Nd2O2S (0001) [P-3m1] grown on Al2O3 (0001) [R-3c]
functional: r²SCAN+rVV10 with HSE06 band edges
remark: 4f levels left out
valence band offset (Nd2O2S relative to Al2O3): 1.49 eV
conduction band offset (Nd2O2S relative to Al2O3): -2.81 eV

crystalline Zr3WC4 in contact with a-Al2O3, interfacial oxygen 2 nm⁻²
functional: r²SCAN with HSE06 band edges
remark: a learned potential made the glass; doubtful
barrier height Φ_Bp: 4.428 eV

Fd-3m C(111) on I4/mmm Rb2CaH4(001)
functional: r²SCAN+rVV10
minimum interfacial distance: 1.10 Å

Al3Sc (111) deposited on KCl (001)
functional: r²SCAN+rVV10 with HSE06 band edges
barrier height Φ_Bn: 2.64 eV

MgH2 (101) [P42/mnm] grown on InPO4 (010) [Cmcm]
functional: r²SCAN+rVV10 with HSE06 band edges
valence band offset (MgH2 relative to InPO4): 1.35 eV
conduction band offset (MgH2 relative to InPO4): 1.71 eV

film of TaB2 (0001) [P6/mmm] on PtTe2 (0001) [P-3m1]
functional: r²SCAN+rVV10
work per unit area to separate the interface into two free surfaces: 2.19 J/m²
minimum interfacial distance: 2.69 Å
work function difference (TaB2 minus PtTe2): 0.43 eV

TiAl (110) [P4/mmm]/GaAs (100) [F-43m] interface
functional: r²SCAN+rVV10 with HSE06 band edges
remark: this method failed a lab check: a barrier's change between two metals on one substrate
barrier height Φ_Bn: 1.15 eV
barrier height Φ_Bp: 0.16 eV

CaF2 (111) [Fm-3m] grown on PaCl5 (11-1) [C2/c]
functional: r²SCAN+rVV10 with HSE06 band edges
valence band offset (CaF2 relative to PaCl5): -2.19 eV
conduction band offset (CaF2 relative to PaCl5): 3.80 eV

bilayer with MoSi2N4 on top of PtSSe
functional: r²SCAN+rVV10
binding energy between the layers: 17.34 meV/Å^2
van der Waals gap: 3.397 Å
interface dipole energy: -0.155 eV

amorphous-SiO2/mostly crystalline HfO2 interface with an oxide layer of Bi and Zr in a 50:50 ratio
functional: r²SCAN
remark: a learned potential made the glass
change in threshold voltage: -0.333 V
additional thickness: 2.877 Å
formation energy E_f per cation (crystalline oxide reference): -0.021 eV

Pm-3m YbIn(110) on P21/m ZrSe3(001)
functional: r²SCAN+rVV10
minimum interfacial distance: 3.02 Å
interface dipole potential: -1.04 eV

HfNi2Si2 contact on AlP (001)
functional: r²SCAN with HSE06 band edges
remark: this method failed its lab check
barrier height Φ_Bn: 0.65 eV
barrier height Φ_Bp: 1.61 eV